Computed values

TeSePtS6 (Cm, no. 8) | r²SCAN+D3(BJ) (remark: doubtful: the cell and its end members may not have kept one structure) | energy of mixing ΔE_mix (reference states: Te2PtS6 and Se2PtS6, both in space group C2/m) 13.70 meV atom⁻¹